At the r²SCAN level, Cs2TiBrI5 (I4mm, No. 107) shows a theoretical E_g^dir of 1.089 eV.